formula; space group; functional; volume [Å3/atom]
trigonal AsGaN2; P3m1, trigonal; DFT-PBEsol; 14.4